Simulation summary

TaSi3C3Sn (space group P3m1, No. 156); PET-OMAD-S (machine-learned potential); ΔHf: 0.35 eV atom⁻¹
Fe11ReHo (space group Imm2, No. 44); PBE; ΔHf: -0.03 eV atom⁻¹
stishovite (silica); PBEsol (remark: doubtful: it includes the strain energy of another functional's geometry); ΔHf: -2.72 eV atom⁻¹ [lab value: formation enthalpy -874.4 kJ/mol, or -3.0207 eV/atom (stishovite, 298 K)]
Pb6S5Se (space group P2/m, No. 10); PBEsol; ΔHf: -0.55 eV atom⁻¹
HfBaO2 (space group R3m, No. 160); PBEsol; ΔHf: -2.36 eV atom⁻¹
AlGa6N3As4 (space group R3m, No. 160); PBE (remark: doubtful: it includes the strain energy of another functional's geometry); ΔHf: -0.09 eV atom⁻¹
ordered Mo0.75W0.25S1.5Se0.5 (space group P3m1, No. 156); PBE+D3(BJ); ΔHf: -0.92 eV atom⁻¹
wolframite indium niobate; PBEsol; ΔHf: -2.31 eV atom⁻¹
FeTiTe4 (space group P2/m, No. 10); rVV10; ΔHf: -0.29 eV atom⁻¹
In2GaSb3 (space group P3m1); MS2 (remark: doubtful: it includes the strain energy of another functional's geometry); ΔHf: -0.07 eV atom⁻¹
Ga9Co2FeDy2 (space group Cmcm, No. 63); PBE; ΔHf: -0.44 eV atom⁻¹
RuZrSr2O6 (space group I4/m, No. 87); PBEsol (remark: doubtful: it includes the strain energy of another functional's geometry); ΔHf: -2.64 eV atom⁻¹
AsNbO4 (space group P-4m2, No. 115); PBE (remark: doubtful: it includes the strain energy of another functional's geometry); ΔHf: -1.74 eV atom⁻¹
GaIn2YN4 (space group Cm, No. 8); LDA (remark: doubtful: it includes the strain energy of another functional's geometry); ΔHf: -0.62 eV atom⁻¹
V3CoHgO10 (space group C2/m, No. 12); PBE+U; ΔHf: -1.86 eV atom⁻¹
HfZrS4 (space group R-3m); r2SCAN; ΔHf: -1.50 eV atom⁻¹